crystal & system & method & remark & result \\
\hline
rearranged form of bare monoclinic HfO2(001), then modified (O replaced by 2 F: 8.5 per nm²) & recoil ejection of HfF5 from the surface, kick along the outward normal to the group HfF5 as a whole with ligands that it shared with its neighbours, which has 1 Hf-O, 1 Hf-F and 5 F-Hf bonds to the surface and whose Hf lies 1.57 Å below the highest atom, 1.06 nm² cell at 0 K & r²SCAN+rVV10 on r²SCAN geometries & not checked against measurements & unrelaxed removal energy of neutral HfF$_{5}$ (all atoms fixed) 14.75 eV \\
clean Mo(110) + 3.6 N/nm² & recoil ejection of MoN from the surface, kick along the outward normal to the group MoN as a whole with ligands that it shared with its neighbours, which has 10 Mo-Mo and 2 N-Mo bonds to the surface and whose Mo lies 1.08 Å below the highest atom, 0.84 nm² cell at 0 K & r²SCAN+rVV10 on r²SCAN geometries & the same calculation in r2SCAN missed its lab check on differences between elements' cohesive energies & unrelaxed removal energy of neutral MoN (all atoms fixed) 11.36 eV \\
clean m-ZrO$_{2}$(-111) & recoil ejection of O from the surface, recoil of the topmost O atom (2 O-Zr bonds to the surface) at 25° to the outward normal, random open azimuth, 1.33 nm² supercell at 0 K & RPBE on r²SCAN geometries & not checked against measurements & E$_{removal}$ (neutral O to infinite separation, unrelaxed) 8.94 eV \\
clean Cu(110) + 5.6 S/nm² & recoil ejection of S from the surface, S recoil perpendicular to and away from the surface, outermost site, 5 S–Cu surface bonds, cell area 0.72 nm², 0 K & r²SCAN & this method missed its lab check on differences between elements' cohesive energies & E$_{removal}$ (neutral S to infinite separation, unrelaxed) 5.00 eV \\
clean Al(110) + 2.2 Br/nm² & recoil ejection of Br from the surface, outermost Br atom with 1 Br-Al bond to the surface, recoil along the outward surface normal, 0.90 nm² cell, 0 K & RPBE on r²SCAN geometries & the same calculation in r2SCAN missed its lab check on differences between elements' cohesive energies & E$_{removal}$ (neutral Br to infinite separation, unrelaxed) 2.95 eV \\
MgO(100) with 2 Cl substituted for each O at 5.7 per nm², from the bare surface & recoil ejection of Mg from the surface, primary knock-on atom Mg, 1.42 Å deeper than the outermost atom, 6 Mg–Cl bonds to the slab, directed along the normal toward vacuum, 1.41 nm² cell, 0 K & RPBE on r²SCAN geometries & not checked against measurements & E$_{removal}$ (neutral Mg to infinite separation, unrelaxed) 8.09 eV \\
H-passivated Si(110) (one H per top Si) with 1.6 per nm² of supplementary H & recoil ejection of SiH2 from the surface, COM kick to SiH$_{2}$ along the outward normal, 2 Si-Si bonds to slab, group's Si at depth 1.30 Å from topmost atom, A$_{cell}$ = 1.25 nm², T = 0 K & r²SCAN & this method missed its lab check on differences between elements' cohesive energies & unrelaxed removal energy of neutral SiH$_{2}$ (all atoms fixed) 5.29 eV \\
AlN(0001):NH$_{2}$(0.75 ML)+NH$_{3}$(0.25 ML) on top Al atoms & recoil ejection of Al(NH2) from the surface, center-of-mass impulse on Al(NH$_{2}$) along the outward normal, with its Al atom 2.42 Å below the highest atom and 3 Al-N bonds to the substrate, cell area 1.00 nm², T = 0 K & RPBE on r²SCAN geometries & not checked against measurements & unrelaxed removal energy of neutral Al(NH$_{2}$) (all atoms fixed) 7.97 eV \\
Cl/Si$_{0.5}$Ge$_{0.5}$(100)-(2×1) at a coverage of 1 Cl per dimer atom & recoil ejection of GeCl from the surface, center-of-mass impulse on GeCl along the outward normal, with its Ge atom 2.09 Å below the highest atom and 3 Ge-Si bonds to the substrate, cell area 1.22 nm², T = 0 K & HSE06 on r²SCAN geometries & not checked against measurements & unrelaxed removal energy of neutral GeCl (all atoms fixed) 5.47 eV \\
initially bare W(110), then modified (added F: 28.3 per nm²) & recoil ejection of F from the surface, kick along the outward normal to the F atom, which has 1 F-W bond to the surface and is outermost, 0.85 nm² cell at 0 K & r²SCAN & this method missed its lab check on differences between elements' cohesive energies & E$_{removal}$ (neutral F to infinite separation, unrelaxed) 6.42 eV \\
fluorinated wurtzite ZnO(0001), with 5.6 bridging F per nm² & recoil ejection of Zn from the surface, kick along the outward normal to Zn, 3 Zn-O and 2 Zn-F bonds to the surface, 1.10 Å below the highest atom, 1.08 nm² cell at 0 K & PBEsol on r²SCAN geometries & not checked against measurements & E$_{removal}$ (neutral Zn to infinite separation, unrelaxed) 7.77 eV \\
HCl/Ge(100) at a coverage of 4.7 HCl per nm² (starting from the clean p(2×2) buckled-dimer surface) & recoil ejection of H from the surface, T = 0 K, cell area A = 1.28 nm², outward recoil ⊥ surface, H bound to 1 surface Ge, height −0.50 Å relative to the topmost atom & r²SCAN & this method missed its lab check on differences between elements' cohesive energies & E$_{removal}$ (neutral H to infinite separation, unrelaxed) 3.25 eV \\
OH-terminated a-SiO$_{2}$, reconstructed, then dosed with HF at 2.8 nm⁻² & recoil ejection of SiF2 from the surface, center-of-mass impulse on SiF$_{2}$ along the outward normal, with its Si atom 3.09 Å below the highest atom and 2 Si-O bonds to the substrate, cell area 1.45 nm², T = 0 K & RPBE on r²SCAN geometries & not checked against measurements; a learned potential made the glass & unrelaxed removal energy of neutral SiF$_{2}$ (all atoms fixed) 8.86 eV \\
fluorinated α-Al2O3(1-102), with 8.2 terminal F and 8.2 bridging F per nm² & recoil ejection of AlF from the surface, kick along the outward normal to the group AlF as a whole, which has 3 Al-O and 2 Al-F bonds to the surface and whose Al lies 1.57 Å below the highest atom, 1.22 nm² cell at 0 K & r²SCAN & not checked against measurements & unrelaxed removal energy of neutral AlF (all atoms fixed) 11.06 eV \\
initially bare cubic TaN(100), then modified (N replaced by O: 2.6 per nm²) & recoil ejection of O from the surface, outermost O atom with 1 O-Ta bond to the surface, recoil along the outward surface normal, 0.77 nm² cell, 0 K & r²SCAN & not checked against measurements & E$_{removal}$ (neutral O to infinite separation, unrelaxed) 8.68 eV \\
a-InGaZnO$_{4}$ with each replaced O exchanged for 2 F, 7.7 per nm², starting from the bare surface & recoil ejection of ZnF from the surface, kick along the outward normal to the group ZnF as a whole with ligands that it shared with its neighbours, which has 1 Zn-O, 3 Zn-F and 1 F-Ga bonds to the surface and whose Zn lies 1.01 Å below the highest atom, 1.16 nm² cell at 0 K & HSE06 on r²SCAN geometries & not checked against measurements; a learned potential made the glass & unrelaxed removal energy of neutral ZnF (all atoms fixed) 8.65 eV \\
fluorinated anatase TiO2(001), with 4.7 terminal F per nm² & recoil ejection of Ti from the surface, kick along the outward normal to the Ti atom, which has 5 Ti-O bonds to the surface and lies 1.67 Å below the highest atom, 1.28 nm² cell at 0 K & HSE06 on r²SCAN geometries & not checked against measurements; the free atom's calculated spin isn't the real one's & E$_{removal}$ (neutral Ti to infinite separation, unrelaxed) 21.61 eV \\
TiN(100) with 2 O substituted for each N at 11.2 per nm², from the bare surface & recoil ejection of Ti from the surface, primary knock-on atom Ti, 0.44 Å deeper than the outermost atom, 5 Ti–O bonds to the slab, directed along the normal toward vacuum, 0.71 nm² cell, 0 K & r²SCAN+rVV10 on r²SCAN geometries & not checked against measurements; the free atom's calculated spin isn't the real one's & E$_{removal}$ (neutral Ti to infinite separation, unrelaxed) 13.28 eV \\
GaN(0001):NH$_{2}$(0.75 ML)+NH$_{3}$(0.25 ML) on top Ga atoms & recoil ejection of NH3 from the surface, 1.05 nm² cell, 0 K, initial velocity along the outward normal given to the whole NH$_{3}$ unit, which is anchored by 1 N-Ga bond and whose N sits 0.55 Å below the top atom & r²SCAN & not checked against measurements & unrelaxed removal energy of neutral NH$_{3}$ (all atoms fixed) 2.35 eV \\